crystal & space group & case & functional & calculated VBM–CBM gap [eV] & measured \\
\hline
Ir3Cu4Al3 & P2/m, monoclinic & (100)-oriented surface, 11.3 Å film & r²SCAN & 0.00 & - \\
Sr3Au2Sn & P4/mmm, tetragonal & (101)-oriented surface, 3.6 Å film & SOGGA & 0.00 & - \\
MgAcReO6 & P312, trigonal & - & HSE06 & 3.16 & - \\
Y2C & P-3m1 & (11-20) surface, 8.9 Å film & HSE06 & 0.00 & bulk Y2C (R-3m): band gap = 0 eV (metallic, no gap) \\
MgAg8Sn2 & C2/m, monoclinic & (100)-oriented surface, 14.6 Å film & PBEsol & 0.00 & - \\
PdNiSb & F-43m, cubic & - & HISS & 0.00 & - \\
PbCd3Se2Te2 & Amm2 & (010) surface, 15.1 Å film & SCAN & 1.60 & - \\
Zr4PtSi & P4/mcc, tetragonal & (101)-oriented surface, 4.2 Å film & PBEsol & 0.00 & - \\